## NiAs-type NiTe, (11-20) surface plane, 6.0 Å thick
PET-OMat-S (machine-learned potential) results
surface energy: 0.48 J/m²